{"compound": "bare Co(0001)", "system": "surface Co atom (bonded to 9 Co, and to C of the adsorbate; level with the adsorbate-free surface's top heavy atom) beside reacted PhSH (split into C6H5S (on Co) and H (on Co)), coverage 1.19 per nm²", "method": "r2SCAN+rVV10", "remark": "other products may be lower", "shortest bond length Co-Co [Å]": 2.40, "longest bond length Co-Co [Å]": 2.52, "bond length Co-C (to the adsorbate) [Å]": 1.99}